| Formula | Space group | Case | Theory | Remark | Result |
|---|---|---|---|---|---|
| C2F6O3 | P-1 | at 3 GPa | HSE06+D3(BJ) | - | calculated direct gap E_g,dir 7.887 eV |
| Ba2Zn2SiSn | P-6m2 | - | PBEsol+D3 | - | mean atomic volume 28 A^3/atom |
| CrAs2 | P63/mmc | - | MACE-MPA-0 (machine-learned potential) | doubtful: it relaxed to a cell whose proportions differ from the given one's by over 8% | heat of formation 0.0 eV per atom |
| HfV3S3Se5 | P3m1 | on the lattice of HfSn3S3Se5 | HISS | - | magnetic moment 0.3 μB per atom |